First-principles data

compound; space group; system; experiment; functional; computed widest gap near the Fermi level [eV]; computed gap between filled and empty levels [eV]
LiFeO3; R-3; cobalt dopant on an iron site, 1/8 substitution; -; mBEEF; 0.593; 0.593
Ba2SrPbSe4; P2/m; -; -; RS-DDH; 3.072; 3.072
S; P32; Mg substituting for S (site 1 of 2), 1 in 27; undoped S (Fddd): band gap = 2.5 eV; DD-RSH-CAM; 3.174; 3.174
SrCaO4; C2; ytterbium dopant on a calcium site, 1/9 substitution; -; r2SCAN+D4; 0.285; 0.285
Sn2Se3; Cc; neutral selenium-site vacancy (site 2 of 3), 30-atom simulation cell; -; LDA; 0.685; 0.685
TlCuZrSe3; Cmcm; -; -; SG4; 0.293; 0.293
Cd2SSe; Cm; neutral sulfur-site vacancy (site 2 of 2), 32-atom simulation cell; -; HSE06; 1.914; 1.914
chalcopyrite ZnSiP2; I-42d; magnesium dopant on a silicon site, 1/10 substitution; ZnSiP2 (chalcopyrite, I-42d): band gap = 2.13 eV (300 K, pseudodirect, undoped); r2SCAN+rVV10; 1.568; 0.000